Calculated properties

Formula; Symmetry; System; Functional; Minimum P-C bond distance at the defect site [Å]; Total magnetic moment (spin contribution) [μ_B]
4H-SiC; P63mc; Mg on Si's site next to P on Si's site, 4H polytype, charge -1, C1 symmetry; r²SCAN; 1.736; 0